Calculated properties

formula & system & functional & remark & result \\
\hline
pristine TiN(100) & surface Ti atom (bonded to 5 N, and to O of the adsorbate; 0.1 Å below the adsorbate-free surface's top heavy atom; one of 3 alike) beside intact adsorbed Si(OEt)4, adsorption density 0.86 nm⁻² & r2SCAN on r2SCAN+rVV10 geometries & - & Bader charge of Ti (ground state) 1.89 e; Bader charge of Ti (with the core hole, counting its charge) 1.51 e; range of the initial-state Ti 2p3/2 shifts over the like atoms (highest less lowest) 0.05 eV \\
Σ5 (310)[001] symmetric tilt grain boundary in fluorite CoSi$_{2}$ with Ni at the Co site & solute coverage 1.12 atoms/nm² & RPBE & not checked against measurements; a lower structure may exist & segregation energy from the same sort of site in bulk CoSi2 (negative if bound) (most stable site) -0.14 eV \\
wurtzite gallium nitride & v$_{\mathrm{N}}$-Sn$_{\mathrm{Ga}}$ complex, lowest-energy configuration for each charge state & r2SCAN & not checked against measurements & lowest principal value of the elastic dipole (positive if it expands the crystal) (charge +2, Fermi level at the valence band top) 5.4 eV; middle principal value of the elastic dipole (positive if it expands the crystal) (charge +2, Fermi level at the valence band top) 9.3 eV; highest principal value of the elastic dipole (positive if it expands the crystal) (charge +2, Fermi level at the valence band top) 12.1 eV \\
clean GaAs (110) facet & reaction Ga(CH3)3(g) → Ga(CH3)2* + CH3* (dissociative adsorption; Ga(CH3)2 goes to the Bi atom and CH3 to the Ga atom) at two bonded surface atoms (bare Ga and bare Bi), 1.35 nm² slab cell & r2SCAN+rVV10 & - & length of the new Ga-Bi bond in the product 2.97 Å; length of the new C-Ga bond in the product 1.97 Å \\
lanthanum replacing Hf at the (100) twin boundary in monoclinic HfO$_{2}$ & q = -1, boundary area per solute 1.10 nm² & PBEsol & not checked against measurements; no finite-size charge correction & segregation energy from a substitutional site in bulk HfO2 (negative if bound) (most stable site) -0.11 eV \\
amorphous oxide of In and Ga in the atomic ratio 1:5 & O atom (bonded to 2 In and 1 Ga; 3.05 Å from the defect) at an O vacancy holding one H (charge -1; as H on metal; the missing O was bonded to 1 In and 2 Ga; nearest metals Ga at 1.7 Å, In at 1.8 Å, Ga at 2.2 Å, Ga at 3.2 Å and Ga at 3.3 Å) & LAK on r2SCAN geometries & such values missed their lab check; a learned potential made the glass; metals trap two of the electrons, and in HSE06 such forms are almost never as stable as charge +1 & quadrupole coupling C_Q of ¹⁷O 4.46 MHz \\
non-crystalline GeSe$_{2}$ & one Xe atom & r2SCAN on r2SCAN+rVV10 geometries & not checked against measurements; a learned potential made the glass; in some cells counted from a lower form of the glass & solution energy at the lowest site (from the free gas, negative if bound, median over 5 cells) 0.18 eV \\
regular O atom (as a self-trapping site) near the interface of amorphous HfO2 on amorphous SiO2 & 1.1 Å into the amorphous HfO2 from interface 1, at a site bonded to 2 Hf, Fermi level at the VBM of amorphous HfO2 & HISS & one site in one model; not checked against measurements & formation energy from the neutral site as built (charge +2) -1.56 eV; formation energy from the neutral site as built (charge +1) -0.60 eV; formation energy from the neutral site as built (charge 0) 0.00 eV \\
the aqueous cleavage of the Si-C bond of SiH-CH2 at a corner of the cage Si4(CH2)6, whose other corners bear H (a cluster model of SiC) by water & 3 further explicit waters, in pure water, associative path & r2SCAN-D4/SMD//B3LYP-D4 & this method missed its lab check & Gibbs energy of the reactant complex relative to the separated reactants (25 °C) 21.3 kJ/mol; Gibbs energy of the intermediate relative to the separated reactants (adduct, 25 °C) 170.3 kJ/mol; Gibbs energy of the second transition state relative to the separated reactants (Si-C breaks and H transfer, 25 °C) 208.7 kJ/mol; Gibbs energy of the product complex relative to the separated reactants (25 °C) -50.8 kJ/mol \\
aqueous conversion of [AsO3(H3SiO4)]²⁻ (tetrahedral, singlet, ligand bound by 1 O, protonated at O ×3) to [AsO2(H2SiO4)(OH)]²⁻ (tetrahedral, singlet, ligand bound by 1 O, protonated at O ×2) & balanced by liquid water; ligand, in any protonation state: silicate & r2SCAN-D4/SMD//B3LYP-D4 with no outer waters & not checked against measurements & standard Gibbs energy change at 25 °C 0.1 kJ/mol \\
bare InAs(110) & N atom (in C2H6N; bonded to 2 C, and to In of the surface) of the adsorbed product of the step Hf(NMe2)4 → Hf(NMe2)3* + NMe2*, coverage 0.64 per nm² & PBEsol ΔSCF on r2SCAN+rVV10 geometries & its lab check passed, but had no case like this; the product may have lower forms & core-level N 1s binding energy (from the vacuum level of the adsorbate-free surface, calibrated to one measured line) 401.82 eV \\
Sn_3/Ge(100)-p(2×2), clean, asymmetric dimers & unreacted with the surface & r2SCAN+rVV10 & this method missed its lab check; the flat form isn't level & energy of the heaped or upright form less the flat-lying form 1.80 eV \\